Calculated properties

1. reaction Co(CH3CH(CH2)CH3)Cl* + H* → CoCl* + CH3CH(CH3)CH3* on Al/Co-terminated CoAl(110): harmonic transition-state theory on r²SCAN+rVV10//rev-vdW-DF2 (remark: the same calculation in rev-vdW-DF2 missed its lab check on barriers; the energy of spin polarization is rev-vdW-DF2's; the program warned about an electronic state; may be too high, as its change with spin is borrowed; the slab's lower magnetic state isn't used) log10 of the forward rate constant in s⁻¹ at 200 °C, per site at unit coverages 1.0, log10 of the forward rate constant in s⁻¹ at 300 °C, per site at unit coverages 3.4, log10 of the forward rate constant in s⁻¹ at 400 °C, per site at unit coverages 5.0, common logarithm of the rate constant of the back reaction in s⁻¹ per site, at 300 °C and unit coverages 3.9
2. initially clean rutile TiO2(110) with 5.2 adsorbed HF molecules per nm², removal of one surface atom as TiF4(g), 1.15 nm² cell: rev-vdW-DF2//r²SCAN+rVV10 (remark: not checked against measurements; a rebuilt layer, which a real surface needn't reach; an upper bound; sensitive to the slab's thickness) removal energy at the easiest site found, with any ligands taken from the surface 4.65 eV
3. the reaction Al(Cp)* → Al* + (Cp)* on Al-terminated θ-CuAl2(001) precovered with 10.9 Al per nm², 1.46 nm² cell: RPBE//rev-vdW-DF2 (remark: it binds differently on the clean surface; the clean surface's value is doubtful) transition-state destabilisation relative to the clean surface, both energies referenced to the gas (positive = less stable) -0.43 eV
4. low quartz (silica), F_O defect: r2SCAN meta-GGA QTAIM charge of the F atom with the defect in the +1 charge state -0.90 e, QTAIM charge of the F atom with the defect in the -1 charge state -0.89 e
5. InGaZnO4 (IGZO) (P2/m), Li_Zn–F_O, Ga and Zn ordered in rows, charge +1, spin 1/2, on the O site with 3 In and 1 Zn at a mean 2.12 Å, about Cs symmetry, nucleus: Ga with 5 O at 1.85 to 2.09 Å, 1.97 Å from the atom with the most spin, mean of 2 alike: r²SCAN on HSE06 geometries ⁶⁹Ga quadrupolar coupling constant C_Q 17.5 MHz, N↑ − N↓ in the atom's Voronoi cell -0.009 electrons
6. SiH3CH3* → CH3* + SiH3* on Si-terminated PtSi(011) (lattice parameters b < a < c): rev-vdW-DF2 (remark: not checked against measurements) ΔE_r (each adsorbed species calculated separately) -1.41 eV
7. tetragonal (P42/nmc) ZrO2 with Y on 12.5% of the cation sites and F on 6.25% of the anion sites, stress-free, one quasi-random Zr28Y4O60F4 cell: HSE06 hybrid DFT (remark: not checked against measurements; the tetragonal cell is distorted, and is tetragonal only on average) calculated energy band gap (counting any defect levels) 5.80 eV
8. water-solvated [MoO2(C2H5O2)(OH)(H2O)] complex, distorted octahedral, singlet, ligand bound by 1 alcohol O and 1 alcohol OH, protonated at coordinated alcohol O; ligand, in any protonation state: ethylene glycol: ωB97M-V/SMD//B3LYP-D4 with no outer waters E(HOMO) -10.444 eV, LUMO level (possibly a diffuse orbital) 0.220 eV, solvation energy ΔE_solv in implicit solvent -143.6 kJ mol⁻¹, dipole moment 14.25 D
9. atomic Mo bound to the silicon-modified Mo(110) surface (14.3 Si adatoms per nm²), 1.12 nm² cell: r²SCAN+rVV10//rev-vdW-DF2 (remark: the same calculation in rev-vdW-DF2 missed its lab check on clean surfaces; the surface itself rearranges) formation energy relative to the Mo bulk phase 0.04 eV, adsorption energy penalty vs. the clean surface (positive = weaker binding) -1.14 eV
10. the gas-phase reaction As(SiMe3)Cl2 → AsCl2 + SiMe3: ωB97M(2)//PBE0-D3(BJ) bond dissociation enthalpy (BDE) at 298 K 272.1 kJ mol⁻¹
11. gaseous HfCl2(OiPr), name: dichloro(isopropoxo)hafnium: ωB97M-V//ωB97X-D3(BJ) cation relaxation energy (E_relaxed − E_neutral geometry) -0.29 eV, energy of the optimised anion relative to the vertically formed anion -0.03 eV
12. amorphous SiO2 containing one OH for every six silicon atoms (simulated as Si36O75H6), one H2 molecule: r²SCAN+rVV10 (remark: not checked against measurements; the glass is a bond-switching model) E_sol (most stable site, vs. free gas, < 0 if bound, median of 5 cells) -0.13 eV, E_sol + ΔZPE (lowest-energy site, free-gas reference, negative if bound, median of 5 cells) -0.08 eV
13. MgAg2Zn (Fm-3m): r2SCAN meta-GGA (remark: not checked against measurements) G/A (ballistic) across (001) 0.851 ×10¹⁵ S/m², G/A (ballistic) across (110) 0.834 ×10¹⁵ S/m², G/A (ballistic) across (111) 0.872 ×10¹⁵ S/m², average Sharvin conductance per unit area over all plane orientations 0.851 ×10¹⁵ S/m²
14. C (carbon) (Fd-3m), As_C defect, charge 0, spin 1/2, about C3v symmetry, nucleus: C with 4 C at 1.54 Å, 4.64 Å from the atom with the most spin, mean of 3 alike: PBEsol on HSE06 geometries (remark: the cell is far too small for this state) isotropic HFCC for ¹³C 32.7 MHz, dipolar ¹³C hyperfine coupling constant T (A∥ = a_iso + 2T) 0.20 MHz, N↑ − N↓ in the atom's Voronoi cell 0.006 electrons
15. CCHCHCH(C)O on the (10-11) surface of ruthenium: optB88-vdW//rev-vdW-DF2 (remark: the same calculation in rev-vdW-DF2 missed its lab check) E_f [CH4(g)/H2O(g)/H2(g) reference] 4.71 eV
16. a shorted capacitor of wurtzite ZnO (0001) between Pt(111) electrodes, 8 cation planes thick, fcc Pt strained to fit the film, abrupt single-domain model, at the interface that the polarization points away from: r²SCAN+rVV10 (remark: not checked against measurements) interlayer spacing between the last cation layer of the film and the first electrode layer 2.71 Å, buckling of the interfacial electrode plane 0.26 Å, areal Bader charge density of the nearer half of the electrode 1.98 e/nm², mean QTAIM charge of the outermost O atoms in the film -1.13 e, maximum O–cation rumpling at the film's termination (positive for O outward) 0.59 Å